{"compound": "C4H10CdCl4F6N2", "space_group": "C2/c", "method": "r²SCAN+rVV10", "electron effective mass along [001] [m_e]": 0.57, "effective electron mass in the b direction [m_e]": 0.59, "me* (⊥ bc) [m_e]": 42}